According to PBEsol, molybdic anhydride (P63, hexagonal) (under biaxial strain of -2.4% in the (10-10) plane) has a static εr of 22. In experiments on unstrained MoO3 (Pnma), the static permittivity is 18 (298 K, at 1-40 kHz).

According to PBEsol, Sn2TaSe4Te2 (C2/m, monoclinic) has a calculated VBM–CBM gap of 0.0 eV.

At the PBEsol level, Zr4V3CrGe4 (C2/m, monoclinic) (at 5 GPa) shows a calculated VBM–CBM gap of 0.0 eV.

At the SCAN+rVV10 level, Al2NP (R3m) (-3.6% biaxial strain in the (0001) plane) shows a calculated VBM–CBM gap of 0.0 eV.

According to r²SCAN, ordered SrSe0.5Te0.5 (R3m, rhombohedral) has a min. optical phonon freq. at Γ (imag. as negative) of 85.91 cm^-1, a direction-averaged lattice contribution to the thermal conductivity at room temperature of 4.125 W/(m K), a phonon thermal conductivity perpendicular to the c-axis at room temperature of 4.127 W/(m K), a lattice thermal conductivity κL along c at room temperature of 4.120 W/(m K) and an average κL at room temperature (isotopically pure) of 4.232 W/(m K).

According to HSE06, KGaSe2 (C2/c) has a calculated direct gap Eg,dir of 3.427 eV.

According to PBEsol, aluminium nitride (Fm-3m, cubic) (under biaxial strain of -3.6% in the (001) plane) has a static εr of 21. Experimentally, unstrained AlN (P63mc) has a static permittivity of 8.7 (at 10 GHz).

At the HSE06 level, PdSn2 (Pnnm, orthorhombic) shows a calculated VBM–CBM gap of 0.0 eV. In experiments on PdSn2 (phase not stated), the band gap is 0 eV (a metal, no gap).

According to HSE06, Ta4Mo3 (P6/mmm) has a C33 of 364.9 GPa, a C44 of 46.43 GPa, a Poisson's ratio (Voigt–Reuss–Hill average) of 0.360, a vL (polycrystal) of 4.864 km s⁻¹, a polycrystalline shear wave velocity of 2.276 km s⁻¹ and a θD from the mean sound velocity of 294.6 K.

According to mBEEF, AuAg (Pmmn, orthorhombic) has a DOS within ~0.2 eV of EF of 0.242 states/eV per atom and an average vF of 11.92 10⁵ m/s.

At the PET-MAD-S 1.6 (machine-learned potential) level, Nb2MoAl (Ama2) shows a min. optical phonon freq. at Γ (imag. as negative) of 127.4 cm^-1.

According to r²SCAN, MgLaAl2 (P4/mmm, tetragonal) has a min. optical phonon freq. at Γ (imag. as negative) of 89.33 cm^-1.

According to PET-OMat-S (machine-learned potential), MgNi2In (P4/mmm, tetragonal) has a Voigt–Reuss–Hill shear modulus of 37.00 GPa, an aggregate Young's modulus Y (VRH) of 99.56 GPa, a C11 of 171.3 GPa, a C12 of 46.34 GPa, a C13 of 102.1 GPa and a C33 of 122.5 GPa.

According to r²SCAN, B2AsSb (R3m, rhombohedral) has a C33 of 294.6 GPa, a C44 of 97.42 GPa, a Poisson's ratio (Voigt–Reuss–Hill average) of 0.155, a hardness (Vickers, empirical estimate) of 16.05 GPa, a vL (polycrystal) of 6.770 km s⁻¹ and a polycrystalline shear wave velocity of 4.326 km s⁻¹.

At the HSE06+D3 level, alpha-diarsenic tritelluride shows a calculated direct gap Eg,dir of 0.851 eV. In experiments on it, the band gap is 1.0 eV (monoclinic, 0 K).

At the PET-OMat-S (machine-learned potential) level, MoCoRh5Ga (Pmmm, orthorhombic) shows a min. optical phonon freq. at Γ (imag. as negative) of 117.2 cm^-1.

At the HSEsol level, copper zinc tin sulphide (P-42m, tetragonal) shows a calculated direct gap Eg,dir of 1.180 eV.

At the HSE06 level, Ruddlesden-Popper Sr2MnO4 (under biaxial strain of -1.2% in the (100) plane) (remark: not the ground state) shows a calculated VBM–CBM gap of 1.2 eV.

According to r²SCAN, ZnSn (Pm-3m, cubic) has a DOS within ~0.2 eV of EF of 0.430 states/eV per atom, an average vF of 14.23 10⁵ m/s, an unscreened plasma energy averaged over polarisation directions of 11.65 eV and an orientationally averaged ρλ figure of merit of 5.908 10⁻¹⁶ Ω m².

At the PBEsol level, La2NiC2 (I4/mmm, tetragonal) shows a bulk modulus B0 of 99 GPa.

At the HSE06 level, Bi2S2Se (Immm, orthorhombic) shows a calculated direct gap Eg,dir of 1.452 eV.

At the SCAN level, Cs3TaO8 (I-42m) shows a calculated VBM–CBM gap of 3.9 eV.

According to HSE06, ordered ScZn0.75Mg0.25 (R-3m, rhombohedral) (remark: doubtful: it includes the strain energy of another functional's geometry) has a ΔEf of -0.3 eV per atom.

At the HSE06 level, K2SCl6 (Fm-3m, cubic) shows a calculated direct gap Eg,dir of 3.165 eV.